Calculated properties

Task: estimate the DFT-HSE06 result for Na on In's site in bixbyite In2O3 (Ia-3) (charge -1, spin 1/2, on the In site with 6 O at a mean 2.18 Å, about C1 symmetry, nucleus: In with 6 O at 2.08 to 2.40 Å, 2.4 Å from the atom with the most spin) (remark: this charge is never the stable one; the isotropic part lacks core polarization).
Answer: smallest-magnitude principal value of the ¹¹⁵In hyperfine tensor -212 MHz, indium-115 hyperfine tensor eigenvalue with the second-largest absolute value -218 MHz and principal ¹¹⁵In hyperfine coupling constant of largest magnitude -224 MHz